{"formula": "Sc2MgRh3", "sg": "P-3m1", "xc": "r2SCAN", "mean net atomic charge of Sc from Bader analysis [e]": 1.57, "mean net atomic charge of Mg from Bader analysis [e]": 1.57, "mean net atomic charge of Rh from Bader analysis [e]": -1.57}
{"formula": "AgMg3Zn2", "sg": "P4/mmm", "xc": "r2SCAN", "mean net atomic charge of Mg from Bader analysis [e]": 1.55, "mean net atomic charge of Ag from Bader analysis [e]": -1.61, "mean net atomic charge of Zn from Bader analysis [e]": -1.51}
{"formula": "Ga2LaPd2Y", "sg": "P-3m1", "xc": "r2SCAN", "mean net atomic charge of La from Bader analysis [e]": 1.53, "mean net atomic charge of Y from Bader analysis [e]": 1.68, "mean net atomic charge of Pd from Bader analysis [e]": -1.26, "mean net atomic charge of Ga from Bader analysis [e]": -0.35}
{"formula": "Ca8AgAu2", "sg": "Cm", "xc": "r2SCAN", "mean net atomic charge of Ca from Bader analysis [e]": 1.09, "mean net atomic charge of Ag from Bader analysis [e]": -2.57, "mean net atomic charge of Au from Bader analysis [e]": -3.08}
{"formula": "CaIn2Mg2Sr", "sg": "P-3m1", "xc": "r2SCAN", "mean net atomic charge of Sr from Bader analysis [e]": 1.34, "mean net atomic charge of Ca from Bader analysis [e]": 1.28, "mean net atomic charge of Mg from Bader analysis [e]": 1.15, "mean net atomic charge of In from Bader analysis [e]": -2.47}
{"formula": "beta-LiSn", "xc": "r2SCAN", "mean net atomic charge of Li from Bader analysis [e]": 0.87, "mean net atomic charge of Sn from Bader analysis [e]": -0.87}
{"formula": "HfS6Te2", "sg": "C2/m", "xc": "r2SCAN+rVV10", "mean net atomic charge of Hf from Bader analysis [e]": 2.23, "mean net atomic charge of Te from Bader analysis [e]": 1.28, "mean net atomic charge of S from Bader analysis [e]": -0.80}
{"formula": "double perovskite IrLa2MgO6", "xc": "r2SCAN", "mean net atomic charge of La from Bader analysis [e]": 2.15, "mean net atomic charge of Mg from Bader analysis [e]": 1.76, "mean net atomic charge of Ir from Bader analysis [e]": 1.70, "mean net atomic charge of O from Bader analysis [e]": -1.29}
{"formula": "AuLaYZn", "sg": "F-43m", "xc": "r2SCAN", "mean net atomic charge of La from Bader analysis [e]": 1.35, "mean net atomic charge of Y from Bader analysis [e]": 1.61, "mean net atomic charge of Au from Bader analysis [e]": -1.87, "mean net atomic charge of Zn from Bader analysis [e]": -1.09}
{"formula": "Ba(IO3)2·H2O", "sg": "C2/c", "xc": "r2SCAN", "mean net atomic charge of Ba from Bader analysis [e]": 1.71, "mean net atomic charge of H from Bader analysis [e]": 0.62, "mean net atomic charge of I from Bader analysis [e]": 2.64, "mean net atomic charge of O from Bader analysis [e]": -1.18}
{"formula": "LaIrPtGe2", "sg": "P4/nmm", "xc": "r2SCAN", "mean net atomic charge of La from Bader analysis [e]": 1.65, "mean net atomic charge of Ir from Bader analysis [e]": -0.88, "mean net atomic charge of Pt from Bader analysis [e]": -1.32, "mean net atomic charge of Ge from Bader analysis [e]": 0.28}
{"formula": "Ba2Ge3Ni", "sg": "Fmmm", "xc": "r2SCAN", "mean net atomic charge of Ba from Bader analysis [e]": 1.24, "mean net atomic charge of Ni from Bader analysis [e]": -0.45, "mean net atomic charge of Ge from Bader analysis [e]": -0.68}
{"formula": "As2BaSrZn", "sg": "Cmc21", "xc": "r2SCAN+rVV10", "mean net atomic charge of Ba from Bader analysis [e]": 1.32, "mean net atomic charge of Sr from Bader analysis [e]": 1.38, "mean net atomic charge of Zn from Bader analysis [e]": 0.34, "mean net atomic charge of As from Bader analysis [e]": -1.52}
{"formula": "CaO6Si2Zn", "sg": "C2/c", "xc": "r2SCAN", "mean net atomic charge of Ca from Bader analysis [e]": 1.62, "mean net atomic charge of Zn from Bader analysis [e]": 1.35, "mean net atomic charge of Si from Bader analysis [e]": 3.33, "mean net atomic charge of O from Bader analysis [e]": -1.61}
{"formula": "Mn3Pd12Zn", "sg": "P4/mmm", "xc": "r2SCAN", "mean net atomic charge of Mn from Bader analysis [e]": 0.97, "mean net atomic charge of Pd from Bader analysis [e]": -0.29, "mean net atomic charge of Zn from Bader analysis [e]": 0.57}
{"formula": "Br8MnTl6", "sg": "Fm-3m", "xc": "r2SCAN+U+rVV10", "mean net atomic charge of Tl from Bader analysis [e]": 0.68, "mean net atomic charge of Mn from Bader analysis [e]": 1.37, "mean net atomic charge of Br from Bader analysis [e]": -0.68}
{"formula": "CuNiPdSb", "sg": "F-43m", "xc": "r2SCAN", "mean net atomic charge of Ni from Bader analysis [e]": -0.06, "mean net atomic charge of Pd from Bader analysis [e]": -0.46, "mean net atomic charge of Cu from Bader analysis [e]": 0.19, "mean net atomic charge of Sb from Bader analysis [e]": 0.32}
{"formula": "HgK3Pb4", "sg": "Pmmn", "xc": "r2SCAN", "mean net atomic charge of K from Bader analysis [e]": 0.76, "mean net atomic charge of Hg from Bader analysis [e]": -0.57, "mean net atomic charge of Pb from Bader analysis [e]": -0.43}
{"formula": "La3MnGaS7", "sg": "P63", "xc": "r2SCAN", "mean net atomic charge of La from Bader analysis [e]": 1.96, "mean net atomic charge of Mn from Bader analysis [e]": 1.21, "mean net atomic charge of Ga from Bader analysis [e]": 1.31, "mean net atomic charge of S from Bader analysis [e]": -1.20}
{"formula": "Sc4MgCu2Ag", "sg": "R-3m", "xc": "r2SCAN", "mean net atomic charge of Sc from Bader analysis [e]": 1.40, "mean net atomic charge of Mg from Bader analysis [e]": 0.99, "mean net atomic charge of Cu from Bader analysis [e]": -2.39, "mean net atomic charge of Ag from Bader analysis [e]": -1.80}
{"formula": "Cs2O9V4", "sg": "I-42d", "xc": "r2SCAN+U", "mean net atomic charge of Cs from Bader analysis [e]": 0.90, "mean net atomic charge of V from Bader analysis [e]": 2.10, "mean net atomic charge of O from Bader analysis [e]": -1.13}
{"formula": "CdNi", "sg": "Fd-3m", "xc": "r2SCAN", "mean net atomic charge of Ni from Bader analysis [e]": -0.17, "mean net atomic charge of Cd from Bader analysis [e]": 0.17}
{"formula": "lime (CaO)", "xc": "r2SCAN", "mean net atomic charge of Ca from Bader analysis [e]": 1.52, "mean net atomic charge of O from Bader analysis [e]": -1.52}
{"formula": "MgNiRuSn", "sg": "F-43m", "xc": "r2SCAN", "mean net atomic charge of Mg from Bader analysis [e]": 1.60, "mean net atomic charge of Ni from Bader analysis [e]": -0.56, "mean net atomic charge of Ru from Bader analysis [e]": -1.24, "mean net atomic charge of Sn from Bader analysis [e]": 0.20}
{"formula": "Pt3InSb2", "sg": "Cmcm", "xc": "r2SCAN", "mean net atomic charge of Pt from Bader analysis [e]": -0.78, "mean net atomic charge of In from Bader analysis [e]": 0.89, "mean net atomic charge of Sb from Bader analysis [e]": 0.72}
{"formula": "Eu6O12Ru", "sg": "R-3", "xc": "r2SCAN", "mean net atomic charge of Eu from Bader analysis [e]": 2.08, "mean net atomic charge of Ru from Bader analysis [e]": 2.18, "mean net atomic charge of O from Bader analysis [e]": -1.22}
{"formula": "AgCl6LiMn", "sg": "P-31c", "xc": "r2SCAN+U", "mean net atomic charge of Li from Bader analysis [e]": 0.91, "mean net atomic charge of Ag from Bader analysis [e]": 0.77, "mean net atomic charge of Mn from Bader analysis [e]": 1.64, "mean net atomic charge of Cl from Bader analysis [e]": -0.55}
{"formula": "CaFe2O4-type NaO4Ti2", "xc": "r2SCAN+U", "mean net atomic charge of Na from Bader analysis [e]": 0.88, "mean net atomic charge of Ti from Bader analysis [e]": 2.22, "mean net atomic charge of O from Bader analysis [e]": -1.33}
{"formula": "Ba11Sb10", "sg": "Immm", "xc": "r2SCAN+rVV10", "mean net atomic charge of Ba from Bader analysis [e]": 1.26, "mean net atomic charge of Sb from Bader analysis [e]": -1.39}
{"formula": "La3CoCu", "sg": "P-1", "xc": "r2SCAN", "mean net atomic charge of La from Bader analysis [e]": 0.87, "mean net atomic charge of Co from Bader analysis [e]": -1.36, "mean net atomic charge of Cu from Bader analysis [e]": -1.26}
{"formula": "Ni3PtSi2", "sg": "P4mm", "xc": "r2SCAN", "mean net atomic charge of Ni from Bader analysis [e]": -0.18, "mean net atomic charge of Pt from Bader analysis [e]": -1.05, "mean net atomic charge of Si from Bader analysis [e]": 0.79}
{"formula": "BeSe2Zn", "sg": "I-42d", "xc": "r2SCAN", "mean net atomic charge of Zn from Bader analysis [e]": 0.83, "mean net atomic charge of Be from Bader analysis [e]": 1.64, "mean net atomic charge of Se from Bader analysis [e]": -1.23}